Within DFT-r2SCAN, the (100) surface of CdSb2 [Pna21] (5.7 Å film) is found to have an average nearest-neighbor distance of 2.798 angstrom, a height difference between the highest and lowest nuclei in the film of 3.627 angstrom and a minimum atomic pair distance r_min of 2.794 angstrom.
A (001) film of In (about 7 Å thick, with Al for the outermost In) was studied in DFT-PBEsol, where its average nearest-neighbor distance equals 2.790 angstrom, its vertical distance between the top and bottom atoms equals 3.892 angstrom and its nearest-neighbour separation between a substitutional atom and the host film equals 2.790 angstrom.
antifluorite rubidium selenide (1 1 1) [Fm-3m, cubic] (t_film = 4.6 Å) was studied in DFT-PBEsol, where its average nearest-neighbor distance equals 3.445 angstrom, its height difference between the highest and lowest nuclei in the film equals 2.314 angstrom and its minimum atomic pair distance r_min equals 3.445 angstrom.
A (1 0 0)-oriented surface of zirconium dioxide (ZrO2) [P4_2/nmc, tetragonal] (t_film = 7.2 Å) was studied in DFT-PBEsol, where its average nearest-neighbor distance equals 2.001 angstrom, its height difference between the highest and lowest nuclei in the film equals 5.660 angstrom and its minimum atomic pair distance r_min equals 1.983 angstrom.
Within DFT-PBEsol, ZrTi2N3 (10-10) [P-3m1, trigonal] (t_film = 8.0 Å) is found to have an average nearest-neighbor distance of 2.017 angstrom, a height difference between the highest and lowest nuclei in the film of 6.770 angstrom and a minimum atomic pair distance r_min of 1.924 angstrom.
ordered Ta0.5Nb0.5Al3 (0 1 0) [C2/m, monoclinic] (t_film = 3.8 Å) was studied in DFT-PBEsol, where its average nearest-neighbor distance equals 2.648 angstrom, its height difference between the highest and lowest nuclei in the film equals 1.922 angstrom and its minimum atomic pair distance r_min equals 2.618 angstrom.
NbReSi (10-10) [P-62m, hexagonal] (t_film = 5.9 Å) was studied in DFT-PBE, where its average nearest-neighbor distance equals 2.532 angstrom, its height difference between the highest and lowest nuclei in the film equals 4.351 angstrom and its minimum atomic pair distance r_min equals 2.373 angstrom.
Within rev-vdW-DF2, an atomically thin sheet of ordered SnSe0.5Te0.5 [C2/m, monoclinic] (2 monolayers) is found to have an average nearest-neighbor distance of 2.836 angstrom, a vertical distance between the top and bottom atoms of 9.196 angstrom and a mean layer spacing of 6.056 angstrom.